Simulation summary

crystal, space group, theory, result
LaPt4Hg, P63mc, r²SCAN, mass density 16.26 g/cm^3; energy relative to competing phases 119 meV/atom; cohesive energy (E_coh) 5.26 eV per atom; D(EF) 0.82 per eV per atom
Zr6C5As2, R-3m, r²SCAN, mass density 6.65 g/cm^3; cohesive energy (E_coh) 6.89 eV per atom; D(EF) 0.185 per eV per atom
Ni2Ga2Ge, P-3m1, r²SCAN, mass density 7.99 g/cm^3; energy relative to competing phases 50 meV/atom; cohesive energy (E_coh) 4.06 eV per atom; D(EF) 0.27 per eV per atom
Sc2Ge2O7, Fd-3m, r²SCAN, mass density 5.20 g/cm^3; energy relative to competing phases -8 meV/atom; cohesive energy (E_coh) 6.02 eV per atom
Au₂NbTi₂B₄, "P3̄, No. 147", r²SCAN, mass density 9.81 g/cm^3; energy relative to competing phases 74 meV/atom; cohesive energy (E_coh) 6.00 eV per atom; D(EF) 0.43 per eV per atom
Ti₄Sr₉O₁₇, "I4/mmm, No. 139", r²SCAN, mass density 4.99 g/cm^3; energy relative to competing phases 5 meV/atom; cohesive energy (E_coh) 6.08 eV per atom
Ti₄Sc₅N₇, "C2/m, No. 12", r²SCAN, mass density 4.46 g/cm^3; energy relative to competing phases 38 meV/atom; cohesive energy (E_coh) 6.40 eV per atom; D(EF) 0.34 per eV per atom
Ag₁₅Ba₁₆Sb₁₅PH, "Amm2, No. 38", HSEsol, mass density 6.47 g/cm^3; energy relative to competing phases 11 meV/atom